TASK gives trigonal Ge2MgS2Te (space group P-3m1, no. 164) a hole effective mass mh* harmonically averaged over directions of 0.270 m_0.
HISS gives monoclinic Ge6H14O5 (space group C2, no. 5) (P = 3 GPa) (remark: doubtful) a hole effective mass mh* harmonically averaged over directions of 1.394 m_0.